First-principles data

BaPSe3(010) surface [P21/c] (t_film = 8.1 Å) was studied in PBE+D3, where its valence band maximum below the vacuum level equals 4.3 eV. The (100) surface of GeSc2Se2Te2 [Imm2] (5.7 Å film) was studied in rVV10, where its valence band maximum below the vacuum level equals 4.9 eV. Within PBEsol, a two-dimensional (2D) nanosheet of CdTeMoO6 [P-421m] (1 monolayer) is found to have a valence band maximum below the vacuum level of 8.0 eV. The (010) surface of AgTlSe [Pnma] (11.5 Å film) was studied in LDA, where its valence band maximum below the vacuum level equals 5.1 eV. Ge5Si(010) surface [Imm2] (d_slab = 6.1 Å, hydrogen termination) was studied in r2SCAN, where its valence band maximum below the vacuum level equals 4.8 eV. A two-dimensional (2D) nanosheet of BiSbSTe2 [R3m] (1 monolayer) was studied in HSE06@PBE (remark: doubtful), where its valence band maximum below the vacuum level equals 5.3 eV. Within rev-vdW-DF2, a two-dimensional (2D) nanosheet of AgPb4O4Cl [P4/n] (1 monolayer) is found to have a valence band maximum below the vacuum level of 5.6 eV. Within r2SCAN+D4, alpha-calcium dihydride(100) surface (t_film = 8.9 Å) is found to have a valence band maximum below the vacuum level of 5.7 eV. A two-dimensional (2D) nanosheet of P-copper tungsten sulfide (3 monolayers) was studied in PBE+D3(BJ), where its valence band maximum below the vacuum level equals 5.7 eV. Within PBE+D3(BJ), Li2GaAlO4(010) surface [C2/m] (t_film = 5.7 Å) is found to have a valence band maximum below the vacuum level of 6.1 eV. GeSiO4(100) surface [P21] (t_film = 4.4 Å) was studied in PBEsol, where its valence band maximum below the vacuum level equals 8.4 eV. Within PBE0@PBE, a two-dimensional (2D) nanosheet of Ga4TeSe2S [P2/m] (2 monolayers) is found to have a valence band maximum below the vacuum level of 6.0 eV.